First-principles data

TM predicts that the (010) surface of InGaAlSb3 in Amm2 (8.7 Å film) has a work function of 4.39 eV.

LDA gives ZrTi2SnSe8 in P2/m a calculated band gap of 0.00 eV.

HSE12s+SOC predicts that the (100) surface of BaCuBSe3 in C2/m (5.1 Å film) has a calculated band gap of 1.93 eV.

TASK gives Al substituting for Ge in GeSi6 in R-3m (1 in 8) (remark: doubtful: the moment doesn't fit the electron count, so bands are partly filled on this k-mesh) a calculated widest gap near the Fermi level of 0.641 eV and a calculated gap between filled and empty levels of 0.000 eV.

r²SCAN gives BaPd6Sb4 in P-6m2 a density of states within about 0.4 eV of the Fermi level of 0.465 states/eV per atom.

HSE gives a neutral gallium monovacancy (V_Ga) in Ga2TaSbO8 in Cmmm (24-atom supercell, elemental reference states) (remark: doubtful: it includes the strain energy of another functional's geometry) a formation energy of 10.77 eV.

GGA-PBEsol predicts that YCoSb2 in P4/nmm has an elastic constant C13 of 50.61 GPa, an elastic constant C33 of 125.9 GPa, an elastic constant C44 of 43.05 GPa, a largest spin moment on one atom of 0.801 μB, a Poisson's ratio (Hill average) of 0.274 and a longitudinal speed of sound in a polycrystal of 4.331 km/s.

HSE predicts that Mg3SnSe4 in I-42m (remark: doubtful: it includes the strain energy of another functional's geometry) has a formation energy of -1.05 eV/atom.

BEEF-vdW gives a neutral As vacancy in Mo2AsS2 in P-1 (30-atom cell) a density of states within about 0.4 eV of the Fermi level of 0.365 states/eV per atom.

HSE predicts that a neutral phosphorus monovacancy (V_P) in MgBe2P2 in P-3m1 (calculated in a cell of 45 atoms) has a calculated widest gap near the Fermi level of 1.620 eV and a calculated gap between filled and empty levels of 0.000 eV.

mBEEF predicts that antifluorite Li2O (remark: doubtful: it includes the strain energy of another functional's geometry) has a formation energy of -2.10 eV/atom. When it is measured, the formation enthalpy is -596 kJ/mol (298 K).

r²SCAN predicts that the (110) surface of Ag9Cu in C2/m (11.2 Å film) has a density of states within about 0.2 eV of the Fermi level of 0.293 states/eV per atom.

r²SCAN predicts that a neutral indium monovacancy (V_In) (site 3 of 3) in CsIn5S8 in C2/m (calculated in a cell of 42 atoms) has a mean outward shift of the defect site's first shell of neighbours of -0.325 Å and a largest shift of a host atom of 2.068 Å.

r²SCAN+D3(BJ) gives the Mg2CdZnSe4(010) surface in Cm (d_slab = 6.3 Å) (remark: doubtful: it includes the strain energy of another functional's geometry) a surface energy of 0.55 J/m2.

GGA-PBEsol predicts that bismuth at the tellurium position (Bi_Te) (next to 2 V and 1 Zr) in a sheet of ZrV2Te6 (1/18 substitution) (remark: doubtful) has a net spin moment of the cell of 4.567 μB.

r²SCAN gives FeCoB2 in Amm2 (remark: doubtful) a volume of 7.8 Å³/atom.

GGA-PBEsol predicts that the NiTaO4(110) surface in I4_1md (d_slab = 4.6 Å) has an ionization potential of 6.99 eV.

r²SCAN-L gives Cs2NaWF6 in Fm-3m (remark: doubtful: the average over energy may be far from the value at the Fermi level itself, and can even change the other way) a density of states within about 0.4 eV of the Fermi level of 0.839 states/eV per atom.

HSE gives indium at the scandium position (In_Sc) (site 1 of 2) in Y3ScO6 in R-3 (1/4 substitution) a substitution energy of 5.52 eV.

HSE predicts that the Mn2Ga3(110) surface in P4/m (d_slab = 8.5 Å) has a calculated band gap of 0.00 eV.

GGA-PBEsol gives gallium at the zinc position (Ga_Zn) (site 3 of 3) in Hg2Zn3S5 in Cm (1/9 substitution) a substitution energy of 0.88 eV.

optB88-vdW gives the (10-10) surface of MgYRh in P-62m (18.8 Å film) a density of states within about 0.2 eV of the Fermi level of 0.515 states/eV per atom.

HISS gives the SrHOBr(11-20) surface in P6_3mc (d_slab = 6.2 Å) an ionization potential of 7.44 eV.

HSE predicts that lead at the niobium position (Pb_Nb) in Nb3Te4 in P6_3/m (1/12 substitution) has a density of states within about 0.4 eV of the Fermi level of 0.278 states/eV per atom.